{"formula": "Cd3SSeTe", "sg": "Imm2", "case": "(100)-oriented surface, slab thickness = 8.7 Å", "xc": "r²SCAN", "mean distance to the nearest neighbour [Å]": 2.593, "distance between the film's outermost nuclei [Å]": 7.122, "shortest distance between two atoms [Å]": 2.503}
{"formula": "MnTaGe", "sg": "P-62m", "case": "(10-10)-oriented surface, slab thickness = 16.7 Å", "xc": "GGA-PBEsol", "mean distance to the nearest neighbour [Å]": 2.465, "distance between the film's outermost nuclei [Å]": 15.47, "shortest distance between two atoms [Å]": 2.334}
{"formula": "MgSrBaAs2", "sg": "Cmc2_1", "case": "(010)-oriented surface, slab thickness = 17.3 Å", "xc": "HSE", "mean distance to the nearest neighbour [Å]": 2.862, "distance between the film's outermost nuclei [Å]": 15.30, "shortest distance between two atoms [Å]": 2.585}
{"formula": "SnAlMg4", "sg": "P4/mmm", "case": "(101)-oriented surface, slab thickness = 15.4 Å", "xc": "r²SCAN", "mean distance to the nearest neighbour [Å]": 2.842, "distance between the film's outermost nuclei [Å]": 12.95, "shortest distance between two atoms [Å]": 2.771}
{"formula": "V3Ti", "sg": "P4/nmm", "case": "(100)-oriented surface, slab thickness = 7.5 Å", "xc": "r²SCAN", "mean distance to the nearest neighbour [Å]": 2.513, "distance between the film's outermost nuclei [Å]": 5.956, "shortest distance between two atoms [Å]": 2.395}
{"formula": "Sc5SbSe5", "sg": "C2/m", "case": "(100) surface, 17.3 Å film", "xc": "r²SCAN", "mean distance to the nearest neighbour [Å]": 2.662, "distance between the film's outermost nuclei [Å]": 16.02, "shortest distance between two atoms [Å]": 2.552}
{"formula": "Ta2Ru3IrAl2", "sg": "P4mm", "case": "(110) surface, 8.7 Å film", "xc": "r²SCAN", "mean distance to the nearest neighbour [Å]": 2.596, "distance between the film's outermost nuclei [Å]": 6.804, "shortest distance between two atoms [Å]": 2.506}
{"formula": "ScYCSe", "sg": "R3m", "case": "(11-20)-oriented surface, slab thickness = 7.1 Å", "xc": "HSE", "mean distance to the nearest neighbour [Å]": 2.287, "distance between the film's outermost nuclei [Å]": 6.536, "shortest distance between two atoms [Å]": 2.131}